Calculated properties

monoclinic Pt₃RhB₂ (C2/m) by r2SCAN => mean Bader charge (Rh) -0.08 e, mean Bader charge (Pt) -0.26 e, mean Bader charge (B) 0.43 e
monoclinic CuCaF₅ (C2/c) by r2SCAN => mean Bader basin volume (Ca) 11.6 Å³, mean Bader basin volume (Cu) 7.0 Å³, mean Bader basin volume (F) 15.4 Å³
rhombohedral Lu (R3̄m) by r2SCAN => absorption of a small sphere in water (400 to 700 nm) 17 μm²/μm³, absorption of a small sphere in water (700 to 1350 nm) 5.5 μm²/μm³
tetragonal RhCoZr₆ (I4/mmm) by r2SCAN => colour CIELAB (L*) 81, colour CIELAB (a*) 1, colour CIELAB (b*) 5, colour CIELAB (C*) 5
monoclinic WLiRbS₄ (P2₁/m) by HSE06 => calculated least direct gap 2.44 eV, calculated band gap with spin-orbit coupling 2.41 eV, calculated least direct gap with spin-orbit coupling 2.43 eV
monoclinic Ag₂SrSiF₈ (P2/m) by r2SCAN => mean Bader basin volume (Ag) 20.8 Å³, mean Bader basin volume (Sr) 17.5 Å³, mean Bader basin volume (Si) 2.3 Å³, mean Bader basin volume (F) 13.4 Å³
Rb2KCeCl8 (P-1) by r²SCAN+rVV10 => electron density of states mass 32 m_e, effective density of conduction states at 300 K 4.6e+21 per cm³, distance to the next conduction band of its spin 0.15 eV, distance to the conduction bottom of the other spin 0.00 eV, hole mass 12 m_e, hole density of states mass 6.0 m_e
monoclinic C₈H₈I₂ (P2₁/c) by r2SCAN => r2SCAN gap without the coupling 2.75 eV
hexagonal RhHf₆Te₂ (P6̄2m) by r2SCAN => unscreened plasma energy of free electrons 3.48 eV, least unscreened plasma energy over polarisations 1.62 eV, lowest plasmon 18.47 eV, plasmonic quality −ε1/ε2 at 633 nm 0.06, sunlight absorbed by an opaque piece 43 %, daylight through a 10 nm film 22 %
orthorhombic Pt₂NiCuO₆ (Cmmm) by r²SCAN+U => hole mass (along c) 0.81 m_e, hole mass (along b) 5.6 m_e, hole mass (along a) 9.5 m_e
K3La2YSe6 (C2/m) by r²SCAN+rVV10 => hole mass (along a) 0.74 m_e, hole mass (along b) 0.75 m_e, hole mass (normal to the ab plane) 3.1 m_e
orthorhombic TiLa₃O₄Cl₅ (Pnma) by r2SCAN => volume 19.4 Å³ per atom
trigonal Au₂AcRbSb₂ (P3̄m1) by r²SCAN+rVV10 => states at the Fermi level per eV per atom of its element (Ac 6d) 0.41, states at the Fermi level per eV per atom of its element (Ac 5f) 0.028, states at the Fermi level per eV per atom of its element (Au 5d) 0.035, states at the Fermi level per eV per atom of its element (Sb 5s) 0.008, states at the Fermi level per eV per atom of its element (Sb 5p) 0.13
Y2Ni3PdSi4 (P-4m2) by r2SCAN => electrons per atom (filled shells, Si 3p) 3.0, band centre from the Fermi level (filled shells, Si 3p) -3.67 eV
Cs3Rb2CuSb2 (R-3m) by r²SCAN+rVV10 => quadrupole coupling size (Cu) 41.5 MHz, highest NQR line (Cu) 20.8 MHz, field gradient Vzz (Sb) -0.61 ×10²¹ V/m², field gradient's asymmetry (Sb) 0.00, quadrupole coupling size (Sb) 8.05 MHz, highest NQR line (Sb) 2.41 MHz
orthorhombic Pt₃Hf₂Sc (Pmmn) by r2SCAN => states at the Fermi level per eV per atom of its element (Sc 3d) 0.56, states at the Fermi level per eV per atom of its element (Hf 5d) 0.59, states at the Fermi level per eV per atom of its element (Pt 5d) 0.19